* FeIr3Ga2 in P4/mmm, +1% biaxial strain in the (110) plane: PBEsol strain normal to the (110) plane -0.938 %
* Pb<sub>4</sub>CdSe<sub>5</sub> in No. 139, -1% biaxial strain in the (110) plane: HSE06 strain normal to the (110) plane 0.211 %
* Ta<sub>3</sub>B<sub>2</sub> in No. 127, -4.5% biaxial strain in the (110) plane: r2SCAN strain normal to the (110) plane 3.189 %
* Au<sub>3</sub>FeTi<sub>4</sub> in No. 123, -1.5% biaxial strain in the (110) plane: r2SCAN strain normal to the (110) plane 1.901 %
* AlNa<sub>2</sub>H<sub>5</sub> in No. 123, +1.2% biaxial strain in the (110) plane: HSE06 strain normal to the (110) plane -1.177 %
* CuFe<sub>2</sub>ScZr<sub>2</sub> in No. 107, +3.6% biaxial strain in the (110) plane: r2SCAN strain normal to the (110) plane -2.154 %
* Ag<sub>2</sub>Pd<sub>5</sub>As in No. 139, -2.25% biaxial strain in the (110) plane: r2SCAN strain normal to the (110) plane 4.253 %
* Hg2MgSTe2 in I-4m2, +0.5% biaxial strain in the (110) plane: HSE06 strain normal to the (110) plane -0.679 %
* rutile tantalum dioxide, -1.2% biaxial strain in the (110) plane: r2SCAN strain normal to the (110) plane 0.430 %
* Mn<sub>2</sub>HfAs<sub>2</sub> in No. 139, -0.5% biaxial strain in the (110) plane: r2SCAN strain normal to the (110) plane 0.583 %
* Ga<sub>6</sub>Ni<sub>2</sub>Co<sub>3</sub>Rh in No. 139, +1.5% biaxial strain in the (110) plane: r2SCAN strain normal to the (110) plane -1.805 %
* V3Mo4 in I4/mmm, -1.5% biaxial strain in the (110) plane: r2SCAN strain normal to the (110) plane 1.802 %
* germanium diselenide in No. 122, -0.5% biaxial strain in the (110) plane: HSE06 strain normal to the (110) plane 0.498 %
* ZnBa<sub>2</sub>F<sub>6</sub> in No. 139, -1% biaxial strain in the (110) plane: HSE06 strain normal to the (110) plane 1.032 %
* TaRuPb<sub>2</sub>O<sub>6</sub> in No. 123, -1% biaxial strain in the (110) plane: r2SCAN strain normal to the (110) plane 0.963 %
* VNbY<sub>2</sub>O<sub>8</sub> in No. 119, -0.5% biaxial strain in the (110) plane: HSE06 strain normal to the (110) plane 0.625 %
* Cu<sub>2</sub>AgI<sub>4</sub> in No. 111, -1% biaxial strain in the (110) plane: r2SCAN strain normal to the (110) plane 0.704 %
* Zn<sub>2</sub>MgO<sub>3</sub> in No. 119, -1% biaxial strain in the (110) plane: PBEsol strain normal to the (110) plane 1.468 %
* TiHfSr<sub>3</sub>O<sub>7</sub> in No. 107, +2.25% biaxial strain in the (110) plane: r2SCAN strain normal to the (110) plane -1.475 %
* Ag<sub>4</sub>Pd<sub>4</sub>Mg in No. 139, +1.5% biaxial strain in the (110) plane: r2SCAN strain normal to the (110) plane -2.154 %
* SrZn3Ga in I4mm, -0.75% biaxial strain in the (110) plane: r2SCAN strain normal to the (110) plane 0.721 %
* In<sub>3</sub>Ru in No. 136, +3% biaxial strain in the (110) plane: HSE06 strain normal to the (110) plane -1.803 %
* Pb<sub>5</sub>S<sub>2</sub>SeTe<sub>2</sub> in No. 107, +2% biaxial strain in the (110) plane: r2SCAN strain normal to the (110) plane -0.536 %
* alpha-tungsten monoboride in No. 141, +1% biaxial strain in the (110) plane: r2SCAN strain normal to the (110) plane -0.577 %